film of Nb2Se3(10-1) on PbS(110)
functional: r²SCAN+rVV10 with HSE06 band edges
remark: this method failed a lab check: a barrier's change between two metals on one substrate
hole barrier: 0.142 eV